Calculated properties

[r²SCAN+rVV10] K5GdO4 in Pmmn (remark: the magnetic order is undecided): magnetic moment = 0.7 μB per atom
[r²SCAN] (01-2) Tl4Hf3O12 surface in P-1: surface energy = 0.9 J/m²